DFT results

With mBEEF, we obtain for CuNiPtHf in Pmmm a calculated E_gap of 0.00 eV.

With HSEsol+SOC, we obtain for Na3H2F in Immm (at 1.5 GPa) a calculated E_gap of 4.88 eV.

Calculations on ZrTiB4 in P6/mmm (1 + 1 superlattice) with r²SCAN+SOC yield a calculated E_gap of 0.00 eV.

With vdW-DF-C09, we obtain for ScYO₄ in Cm a calculated E_gap of 3.42 eV.

Calculations on NiCN₂ in R-3m (under biaxial strain of -4.5% in the (0001) plane, other dimensions fixed) with r²SCAN+rVV10 yield a calculated E_gap of 1.18 eV.

With LDA, we obtain for ordered MoGe₀.₅Si₁.₅ in C2 a calculated E_gap of 0.00 eV.

Calculations on BiFe₂SbO₈ in Immm (uniaxial [100] strain of +1.6%) with HSE (remark: doubtful: the k-points may have missed a band edge, or a crossing of bands) yield a calculated E_gap of 2.09 eV.

As measured, Ti2Nb (phase not stated) has a band gap of 0 eV (a metal, no gap). Calculations on Ti2Nb in I4/mmm with HSE yield a calculated E_gap of 0.00 eV.

Calculations on PtNiF₆ in R-3 with r²SCAN yield a calculated E_gap of 2.18 eV.

Calculations on InY₃S₆ in R3 with GW (G₀W₀@HSE06) yield a calculated E_gap of 3.41 eV.

With r²SCAN, we obtain for InZnAsSe in R3m a calculated E_gap of 0.61 eV.

Calculations on Li₂SrSiTe₄ in I-42m with HSE yield a calculated E_gap of 1.31 eV.